monoclinic hafnium oxide (#14), pair made of N replacing O and N replacing O, 3-fold Hf-coordinated O site (mean distance 2.08 Å) and 3-fold Hf-coordinated O site (mean distance 2.08 Å), total magnetic moment 1 μB for q = +3 and 2 μB for q = +2, metastable configuration for q = +2
functional: HSE06 + one-dimensional multiphonon theory
remark: it has rearranged away from the named sites; the host also self-traps holes; the repulsion is overstated; depends on where the coupling is taken; such values missed their lab check badly, and real capture can be far faster
hole capture cross-section σ_p at 300 K via direct multiphonon emission, defect charge q = +2 before capture: 2e-21 cm²
hole capture cross-section σ_p at 150 K via direct multiphonon emission, defect charge q = +2 before capture: 2.6e-23 cm²
hole capture cross-section σ_p at 450 K via direct multiphonon emission, defect charge q = +2 before capture: 2.1e-20 cm²
hole trapping coefficient at 300 K via direct multiphonon emission, trap charge state +2 prior to capture: 1.3e-14 cm³/s
E_a(σ_p) near 300 K, q = +2 before capture: 0.16 eV